Simulation summary

When a (010)-oriented monoclinic Pt$_{3}$Se$_{4}$Te$_{2}$ surface [C2/m] (7.7 Å slab) is calculated with LDA, the vacuum work function is 5.12 eV.